Simulation summary

## Sc/P co-doped tetragonal Hf0.5Zr0.5O2 (P42/nmc) with 6.25% Sc and 6.25% P on the cation sites, fully relaxed Hf14Zr14Sc2P2O64 supercell, one special quasi-random structure
r2SCAN+rVV10 results
remark: the tetragonal cell is distorted, and is tetragonal only on average; the cell is held, and may deform if free
ω_eff of the polar phonons: 230 cm-1